Calculated properties

Calculations on CoNi$_3$Si$_4$ (R3, No. 146) with r²SCAN yield a density of states N(E) averaged over approximately E$_F$ ± 0.4 eV of 0.278 states/eV per atom.

Calculations on neutral $\mathrm{O_{i}}$ in AlB2-type UB$_2$ (36-atom cell) with r²SCAN yield a density of states N(E) averaged over approximately E$_F$ ± 0.4 eV of 0.925 states/eV per atom.

Calculations on VW (Pm-3m) with AM05 yield a density of states N(E) averaged over approximately E$_F$ ± 0.4 eV of 0.906 states/eV per atom.

Calculations on $\mathrm{Rh_{Co}}$ in XA-type Fe$_2$CoSi (1 in 8) with LDA yield a density of states N(E) averaged over approximately E$_F$ ± 0.4 eV of 0.768 states/eV per atom, an electron spin polarization in an energy window around E$_F$ of -17.67 %, a total spin moment per cell of 37.56 μB and a maximum spin magnetic moment on a single atom of 2.522 μB.

Calculations on Sc$_2$V$_3$O$_8$ (C2/m, No. 12) with r²SCAN yield a density of states N(E) averaged over approximately E$_F$ ± 0.4 eV of 0.236 states/eV per atom, an electron spin polarization in an energy window around E$_F$ of 99.48 % and a maximum spin magnetic moment on a single atom of 1.481 μB.

With HSE, we obtain for neutral $\mathrm{H_{i}}$ in Y$_2$RuCoSi$_2$ (P$\bar{4}$m2, No. 115) (24-atom cell) a density of states N(E) averaged over approximately E$_F$ ± 0.4 eV of 0.358 states/eV per atom.

With v2-sregTM, we obtain for ordered ScTe$_{0.5}$S$_{0.5}$ (P6$_3$/mmc, No. 194) a density of states N(E) averaged over approximately E$_F$ ± 0.4 eV of 0.410 states/eV per atom.

With GGA-PBEsol, we obtain for $\mathrm{Sb_{Si}}$ (site 4 of 7) in Si$_7$C$_3$ (Cm, No. 8) (1 in 21) a density of states N(E) averaged over approximately E$_F$ ± 0.4 eV of 0.146 states/eV per atom.